Computed values

The neutral Si vacancy in orthorhombic HfTaSi (Pnma) (24-atom supercell, elemental reference states) was studied in GGA-PBE (remark: doubtful: it includes the strain energy of another functional's geometry), where its defect formation energy equals 3.91 eV.
A neutral native Si interstitial in tetragonal ordered ZrGe0.5Si0.5O4 (I-4) (24-atom supercell, elemental reference states) was studied in r²SCAN+rVV10 (remark: doubtful: it includes the strain energy of another functional's geometry), where its defect formation energy equals 4.52 eV.